At the N12-SX level, a Se_S center (next to 2 Hf and 1 Zr) in a sheet of Hf3ZrS8 (substitution level 1/24) shows an E_vac − E_VBM of 6.93 eV.